| Compound | Space group | Case | Theory | Result |
|---|---|---|---|---|
| Au2 Te4 Th1 Tl2 | C2/m | zinc dopant on a thallium site (Zn_Tl), 1 in 8 | PBEsol | energy of substitution 1.28 eV |
| H6 Hf1 K2 | P-62m | cesium dopant on a potassium site (Cs_K), 1 in 12 | r2SCAN+rVV10 | theoretical largest eigenvalue gap in the neighborhood of the Fermi level 4.086 eV; theoretical energy gap between occupied and unoccupied states 4.086 eV |